Calculated properties

crystal	space group	system	theory	result
Ti6GeSi2	P-62m	-	r2SCAN meta-GGA	heat of formation -0.70 eV/atom
Mg3Ca	P63/mmc	-	DFT-LDA	density of electronic states g(E) within roughly 0.2 eV on either side of the Fermi level 0.641 states/eV per atom
WCr3V8	C2/m	-	DFT (PBEsol)	mass per unit volume 8.154 g cm⁻³; avg. NN distance rNN 2.492 Å; lattice parameter a 8.466 Å; lattice constant b 5.863 Å; cell length c 6.485 Å; β angle of the conventional unit cell 109.0 degrees
La3Sb	Pm-3m	neutral interstitial Sb, 32-atom cell	HISS	density of electronic states g(E) within roughly 0.4 eV on either side of the Fermi level 0.825 states/eV per atom
InKTe2	I4/mcm	(100)-oriented surface, 12.8 Å film	r2SCAN meta-GGA	ionisation energy 5.62 eV
MnK2H6	Fm-3m	-	vdW-DF-cx+SOC	maximum local spin moment 3.059 μ_B; maximum absolute site-resolved orbital moment m_orb 0.001 μ_B
Zn3Cu2Nb	P4/mmm	(110)-oriented surface, 8.0 Å film	GAM	density of electronic states g(E) within roughly 0.2 eV on either side of the Fermi level 0.454 states/eV per atom
Ga2AsSb	P1	Sn dopant on an As site (site 2 of 2), 1 in 8	MACE-MPA-0 (machine-learned potential)	substitution energy 0.89 eV